[r2SCAN meta-GGA] barium magnesium hafnium oxide BaMg2Hf2O7 in I4/mmm, at T = 300 K: lattice contribution to the thermal conductivity along a within one grain of size 100 nm = 4.0 W m-1 K-1, lattice thermal conductivity along the b axis within a single 100 nm grain = 4.0 W m-1 K-1, intragrain lattice thermal conductivity along c for a grain size of 100 nm = 1.4 W m-1 K-1